DFT results

| Formula | Space group | Theory | Result |
|---|---|---|---|
| monoclinic Mn₆(PO₄)₄·H₂O | Cc | r2SCAN+U | electron mass (at 10° from [101]) 0.49 m_e; electron mass (along b) 0.50 m_e; electron mass (at 18° from [10−1]) 0.51 m_e |
| orthorhombic scandium oxybromide (ScOBr) | Pmmn | r2SCAN+rVV10 | elastic constant (C11) 147 GPa; elastic constant (C12) 41.6 GPa; elastic constant (C13) 12.2 GPa; elastic constant (C22) 134 GPa; elastic constant (C23) 13.4 GPa; elastic constant (C33) 32.8 GPa |
| hexagonal Ag₆AuIn | P6̄m2 | DFT-r2SCAN | mean interband ε2 from 800 to 2500 nm 48 |
| monoclinic CsKAuF₆ | Cm | DFT-r2SCAN | net magnetic moment 0.00 μB per atom |
| cubic Laves phase PrFe₂ | - | DFT-r2SCAN | formation energy 0.22 eV per atom |
| monoclinic Ni₃Cu₄Zn | C2/m | DFT-r2SCAN | plasma frequency 5.25 eV; rms Fermi velocity 4.73 ×10⁵ m/s; resistivity times mean free path 8.90 ×10⁻¹⁶ Ω m²; lowest plasma frequency 4.81 eV; highest plasma frequency 5.55 eV; resistivity times mean free path along best axis 7.22 ×10⁻¹⁶ Ω m² |
| monoclinic YNbB₃ | P2₁/m | DFT-r2SCAN | mean Bader charge (Y) 1.50 e; mean Bader charge (Nb) 1.14 e; mean Bader charge (B) -0.88 e |
| orthorhombic Sc₆ZrIn₅ | Immm | DFT-r2SCAN | field gradient Vzz (Zr) -4.42 ×10²¹ V/m²; field gradient's asymmetry (Zr) 0.31; quadrupole coupling size (Zr) 18.8 MHz; highest NQR line (Zr) 5.55 MHz |